{"compound": "Pb3La2Cl12", "space_group": "P-3", "system": "no spin", "method": "r²SCAN+rVV10", "calculated smallest valence-to-conduction band separation at the same k-point [eV]": 3.91}
{"compound": "LiBeSbF6", "space_group": "P21", "method": "HSE", "calculated smallest valence-to-conduction band separation at the same k-point [eV]": 6.62}
{"compound": "Tl2FeVS4", "space_group": "P4222", "method": "HSE", "calculated smallest valence-to-conduction band separation at the same k-point [eV]": 1.98, "density ρ [g/cm³]": 5.22}
{"compound": "Li2CrO3", "space_group": "P-1", "method": "r²SCAN+U", "calculated smallest valence-to-conduction band separation at the same k-point [eV]": 1.74}
{"compound": "CrBe2", "space_group": "Fd-3m", "method": "r²SCAN", "calculated smallest valence-to-conduction band separation at the same k-point [eV]": 0.76}
{"compound": "NO3Br", "space_group": "P21", "method": "HSE", "calculated smallest valence-to-conduction band separation at the same k-point [eV]": 4.17}
{"compound": "LuHfTaO6", "space_group": "P-1", "method": "HSE", "calculated smallest valence-to-conduction band separation at the same k-point [eV]": 5.58, "density ρ [g/cm³]": 9.95, "decomposition energy (negative if stable) [meV/atom]": 31}
{"compound": "KCuMnF6", "space_group": "P2/m", "method": "r²SCAN", "calculated smallest valence-to-conduction band separation at the same k-point [eV]": 0.59}
{"compound": "Tl2CO3", "space_group": "C2/m", "method": "HSE", "calculated smallest valence-to-conduction band separation at the same k-point [eV]": 4.21}
{"compound": "NiF3", "space_group": "P212121", "method": "r²SCAN+U", "calculated smallest valence-to-conduction band separation at the same k-point [eV]": 0.06}
{"compound": "PdSiBr7", "space_group": "P-1", "method": "HSE", "calculated smallest valence-to-conduction band separation at the same k-point [eV]": 1.47}
{"compound": "cubic perovskite RbMgF3", "space_group": "Pm-3m", "method": "HSE", "calculated smallest valence-to-conduction band separation at the same k-point [eV]": 9.60, "density ρ [g/cm³]": 4.07, "decomposition energy (negative if stable) [meV/atom]": -10}